Calculated properties

r2SCAN+rVV10 gives trigonal Ni<sub>2</sub>In<sub>3</sub>(01-11)/ε-Cu<sub>15</sub>Si<sub>4</sub>(100) a work of separation of 2.32 J/m², a shortest distance across of 2.21 Å and a contact potential of -0.44 eV.

r2SCAN+rVV10 gives tetragonal YB<sub>4</sub>(100)/rhombohedral RbTmS<sub>2</sub>(0001) (remark: this method failed a lab check: work of separation) a work of separation of 0.94 J/m².

r2SCAN+rVV10 predicts that Pt(001)/TiSi(210) (FeB type) (remark: this method failed its lab check) has a work of separation of 4.70 J/m², a work of adhesion (at most twice the metal's surface energy) of 4.70 J/m² and a contact angle of 28 degrees.

r2SCAN+rVV10 gives monoclinic Ga<sub>4</sub>GeO<sub>8</sub>(001)/chalcopyrite AgAlTe<sub>2</sub>(110) a work of separation of 1.22 J/m², a shortest distance across of 1.78 Å and an interface dipole of 0.63 eV.

r2SCAN+rVV10 gives hexagonal AlB<sub>2</sub>(0001)/orthorhombic YF<sub>3</sub>(010) (remark: this method failed a lab check: work of separation) a work of separation of 0.28 J/m².

r2SCAN+rVV10 predicts that hexagonal YCu<sub>5</sub>(10-10)/orthorhombic NiGe(101) has a work of separation of 2.82 J/m², a shortest distance across of 2.29 Å and a contact potential of -1.55 eV.

r2SCAN+rVV10 gives rhombohedral Bi<sub>2</sub>Te<sub>3</sub>(0001)/orthorhombic La<sub>2</sub>TiO<sub>5</sub>(001) a work of separation of 0.32 J/m², a shortest distance across of 3.29 Å and an interface dipole of 0.36 eV.

r2SCAN+rVV10 predicts that cubic TaC(100)/cubic CdSe(100) (remark: this method failed a lab check: work of separation) has a work of separation of 0.92 J/m².

r2SCAN+rVV10 predicts that CsCl-type SmRh(110)/tetragonal CoSn<sub>2</sub>(101) has a work of separation of 2.34 J/m², a shortest distance across of 2.58 Å and a contact potential of -0.92 eV.

r2SCAN+rVV10 predicts that cubic GaAs(110)/monoclinic In<sub>6</sub>S<sub>7</sub>(100) has a work of separation of 0.83 J/m², a shortest distance across of 2.28 Å and an interface dipole of -0.35 eV.

r2SCAN+rVV10 predicts that rhombohedral Pt<sub>2</sub>Te<sub>3</sub>(0001)/SiC(110) (F-43m) (remark: this method failed a lab check: work of separation) has a work of separation of 0.57 J/m².

r2SCAN+rVV10 predicts that tetragonal SnO<sub>2</sub>(100)/trigonal CaCd<sub>2</sub>Sb<sub>2</sub>(0001) has a work of separation of 0.69 J/m², a shortest distance across of 2.27 Å and an interface dipole of 1.48 eV.